DFT results

CdZn4Se5 (I-4m2), (100) surface, 8.1 Å film
functional: PET-OMat-S+D3(BJ) (machine-learned potential)
specific surface energy: 0.51 J m⁻²

Fe$_3$CoB$_2$ (Fmm2, No. 42), (110) facet, d$_{slab}$ = 3.6 Å
functional: CHGNet 0.3.0 (machine-learned potential)
specific surface energy: 1.56 J m⁻²

ilmenite-type zinc metatitanate, (0001) facet, d$_{slab}$ = 4.6 Å
functional: DFT (PBEsol)
specific surface energy: 0.67 J m⁻²

BaCd$_2$P$_2$ (P$\bar{3}$m1, No. 164), (10$\bar{1}$1) facet, d$_{slab}$ = 10.3 Å
functional: DFT (PBE)
specific surface energy: 0.35 J m⁻²